Calculated properties

* Ti2ReSi6 (C222), spin-orbit: if heavy: the Boltzmann equation for a metal (r2SCAN, scaled by Ziman's formula, with PBEsol's spin-orbit correction) phonon-limited resistivity at 77 K by Ziman's formula in r2SCAN, with any correction for spin-orbit coupling 2.80 μΩ cm
* ScMgB₄ (#65): DFT (r2SCAN) computed band gap 0.0 eV
* CuZn₄O₅ (#82): r2SCAN+U density 5.78 g/cm³, energy above competing phases 75 meV/atom
* chalcopyrite BeSiAs₂ (#122): hybrid DFT (HSE06) least vertical distance from the electrons' band to the next, near its edge, in HSE06, up to 5 eV 0.00 eV
* MgMnGe (P4/nmm): DFT (r2SCAN) shear modulus 45 GPa, Young's modulus 111 GPa
* Be₂PF (#166): r2SCAN+rVV10 net magnetic moment 0.0 μB per atom
* Co₃RhSn₃Ge₃Te₆(011̄2) slab (#146), no spin: DFT (r2SCAN) (remark: may be polar) surface energy 0.9 J/m²
* NaCdBS3 (Cc), (11-2) surface: r2SCAN+rVV10 surface energy 0.5 J/m²